Calculated properties

With mBEEF, we obtain for BaMgAu [P-62m, No. 189] a computed band gap of 0.00 eV.
With HSE06, we obtain for TiIrPdCu [F-43m, No. 216] a computed band gap of 0.00 eV.
Calculations on a (100) slab of MnPd2Ga [I4/mmm, No. 139] (5.9-Å-thick slab) with PBEsol yield a computed band gap of 0.00 eV.
Calculations on MgNiSi [P4/nmm] with HSE06 yield a computed band gap of 0.00 eV.
With r2SCAN+rVV10, we obtain for SiS [C2/m] a computed band gap of 0.23 eV.
Calculations on CsICl6 [R-3m, No. 166] with DD-RSH-CAM yield a computed band gap of 4.24 eV.
Calculations on In3P2As [I-4m2, No. 119] with B1WC yield a computed band gap of 0.95 eV.
Calculations on CuHg2AlSe4 [Pmn21, No. 31] with HSE06 yield a computed band gap of 0.90 eV.
With HSE06, we obtain for a (101) slab of SrNi2Ga2 [I4/mmm, No. 139] (11.5-Å-thick slab) a computed band gap of 0.00 eV.
Calculations on Mg2Zn3Ga4 [Fmmm, No. 69] with HISS yield a computed band gap of 0.00 eV.
Calculations on the (11-20) surface of ZrAgAl [P-6m2] (9.0 Å film) with HSE06 yield a computed band gap of 0.00 eV.
With PBEsol, we obtain for an ultrathin sheet of niobium disulphide [R3m, No. 160] (N = 2 layers) a computed band gap of 0.00 eV. In the lab, bulk NbS2 (2H, P63/mmc) shows a band gap of 0 eV (a metal, no gap).
With HISS, we obtain for a (001)-oriented film of MoIrAl (thickness ≈ 11 Å, indexed as {10-10} in the underlying hexagonal cell, Cu substituted for the outermost Al) a computed band gap of 0.00 eV.
Calculations on a (11-20) slab of SrRuNiO6 [P312, No. 149] (5.0-Å-thick slab) with PBEsol+DMFT yield a computed band gap of 0.45 eV.
With r2SCAN+D3(BJ), we obtain for ordered GaP0.5Sb0.5 [I-42d, No. 122] a computed band gap of 1.28 eV.
With HSE12s, we obtain for Nb3Pd2Al3 [P-62m, No. 189] a computed band gap of 0.00 eV.